Calculated properties

Compound  Space group  Case  Functional  E_vac − E_VBM [eV]
ordered GaP₀.₅Sb₀.₅(010) surface  Cm, no. 8  8.2 Å film  r2SCAN meta-GGA  5.12